Calculated properties

r²SCAN predicts that N4Si2Ti (R-3m) has a net magnetic moment μ of 0.0 μ_B/atom. r2SCAN (on a learned potential's structures, which DFT didn't relax again where its forces were small, with any size correction from that potential's own relaxations) predicts that double perovskite Ba2MgO6U (ion: H, by: interstitial, directions: 3) has a hydrogen interstitial migration energy for three-dimensional diffusion of 1.05 eV. r²SCAN gives TiMo3N4 (P63mc) an atomic volume of 10 Å³ per atom. r2SCAN+rVV10 predicts that Rh2SbTe (P-6m2) has a net magnetic moment μ of 0.0 μ_B/atom. r²SCAN predicts that Pd6Sn9Zr5 (R3m) has a net magnetic moment μ of 0.0 μ_B/atom. r2SCAN+rVV10 gives Ga2Ge3MgNi8Zn10 (Cm) a density of 8.01 g/cm^3, a formation energy with respect to competing phases of 38 meV per atom, an E_coh of 3.42 eV/atom and a density of states at the Fermi level of 0.32 per eV per atom. GGA-PBEsol predicts that Ni6Sn2C (Fm-3m) has a formation energy of -0.2 eV/atom. r²SCAN gives UB6O12 (P-1) a calculated E_g of 1.5 eV. As measured, AsB (F-43m) has a smallest direct gap of 4.12 eV (298 K, ellipsometry) and a band gap of 1.8 eV (approximate value). HSE gives wurtzite AsB (P63mc) a calculated smallest direct gap of 2.98 eV and a calculated fundamental gap including spin–orbit effects of 1.70 eV. r2SCAN+rVV10 gives Al8Cl8O7 (P21/m) a density of 2.91 g/cm^3, a formation energy with respect to competing phases of 46 meV per atom and an E_coh of 5.15 eV/atom. r²SCAN gives Hf9Ta7N24 (P2) a modulus of rigidity (G) of 121 GPa and a Young's modulus of 312 GPa. band alignment in G0W0 (on r2SCAN's bands) gives the (001) surface of CdZn7P16 (C2) (remark: from the mean of two faces 0.3 eV apart) a G0W0 ionization potential of 5.46 eV and a depth of the G0W0 conduction band minimum below the vacuum level at the most stable surface of 3.37 eV. r²SCAN predicts that a (100) slab of LaNiSi (P213) (no spin) has a surface energy of 1.3 J/m2. r²SCAN gives the (010) surface of Zr3TeO8 (Pca21) an ionization potential of 6.2 eV. RPBE predicts that a (001) slab of As15Ba7GeKNi9Ru3Zn4 (Pmm2) (remark: on the first side of (001), next to Ge) has a final-state energy E_FS for H2 dissociation (adjacent fragments, RPBE) of 0.28 eV. r2SCAN+rVV10 gives K2S3SbSe2V (P21/m) a formation energy of -1.0 eV/atom.